Task: estimate the HISS result for Hf4Mn3Ir (Pmmm) (remark: doubtful: the cells may be in different spin or electronic states, so their differences needn't come from the stated change).
Answer: density of states within about 0.4 eV of the Fermi level 0.256 states/eV per atom, spin polarisation near the Fermi level -10.87 % and largest spin moment on one atom 1.273 μB